DFT results

Formula; Space group; Case; Functional; Remark; Ionization energy [eV]
VAlF5 (vanadium aluminum fluoride); No. 71; (001) facet, 7.6 Å film; PBEsol+U; -; 7.59
TiSn4Se10 (titanium tin selenide); No. 12; 2D sheet, 1 layer; HISS; doubtful: this k-mesh is coarse for a metal; 6.59
CuIrS2 (copper iridium sulfide); No. 12; (100) facet, 11.7 Å film; HLE16; -; 4.78
trirutile-type Ta2NiO6; -; (100) facet, 4.7 Å film; r2SCAN+rVV10; -; 7.23
Be2SrPAs; No. 107; (100) facet, 3.7 Å film; DFT (LDA); doubtful: the cells may differ in a second way, such as a distortion that only some of them made, so their differences needn't come from the stated change; 4.69
ScNbO4 (scandium niobium oxide); No. 12; (110) facet, 3.7 Å film; DFT-HSE06; -; 8.08
InAl3N4 (indium aluminum nitride); No. 160; (11-20) facet, 4.8 Å film; DFT-PBEsol; -; 5.08
Al5P2As3; No. 5; (100) facet, 4.4 Å film; HISS+SOC; -; 5.25
ZnCu2GeS2Se2; No. 31; (110) facet, 10.0 Å film; vdW-DF3-opt1; -; 5.10
BaZnO2 (barium zinc oxide); No. 62; (100) facet, 6.0 Å film; DFT-PBEsol; -; 3.32
InLiI4O12; -; point defect Sn(I) (site 2 of 2) in a sheet, 1 in 8; DFT-r2SCAN; doubtful; 7.27
SnBe2GeP4; No. 82; (100) facet, 13.2 Å film; DFT-HSE06; doubtful: the cells may differ in a second way, such as a distortion that only some of them made, so their differences needn't come from the stated change; 5.33
CdAs2 (cadmium arsenide); No. 92; (001) facet, 20.6 Å film; DFT-PBEsol; -; 4.60
Ba2PdO3 (barium palladium oxide); No. 71; (001) facet, 6.6 Å film; DFT-r2SCAN; -; 2.40
HfSnPtSe6 (hafnium tin platinum selenide); No. 146; 2D sheet, 1 layer; r2SCAN+D3(BJ); -; 6.04
K2Na2ThO4 (potassium sodium thorium oxide); No. 12; (001) facet, 7.1 Å film; DFT-PBEsol; -; 2.64